{"compound": "trigonal ZrSSe", "space_group": "P-3m1", "method": "PBE+D3(BJ)", "remark": "doubtful: the gap is so narrow that the bands may be crossed or inverted", "theoretical direct band gap [eV]": 0.659}
{"compound": "trigonal TiMg4SiO8", "space_group": "P3m1", "method": "SevenNet-l3i5 (machine-learned potential)", "lowest optical phonon frequency at Γ (imaginary shown as negative) [cm⁻¹]": 115.6}
{"compound": "rhombohedral SnNiI6", "space_group": "R3", "method": "LDA", "highest spin moment of any atom [μB]": 1.163, "polycrystalline shear modulus in the Voigt-Reuss-Hill approximation [GPa]": 12.23, "polycrystalline Young's modulus (Hill) [GPa]": 31.12, "elastic tensor component C11 [GPa]": 46.06, "elastic tensor component C12 [GPa]": 15.20, "elastic tensor component C13 [GPa]": 12.97}
{"compound": "cubic PbRbBr3", "space_group": "Pm-3m", "system": "same cell size and shape as RbCdBr3", "method": "LDA", "electron effective mass [m0]": 0.07}